DFT results

| Formula | Space group | Case | Method | Theoretical smallest direct gap [eV] |
|---|---|---|---|---|
| cubic double perovskite Sr₂CoSbO₆ | - | spin-unpolarized | r2SCAN+U | 1.24 |
| orthorhombic Ca₃AsN | - | - | DFT-HSE06 | 1.70 |
| Lu2MgSe4 | Fd-3m | - | DFT-HSE06 | 2.26 |
| Ba2AlNbO6 | P-3m1 | - | DFT-HSE06 | 4.27 |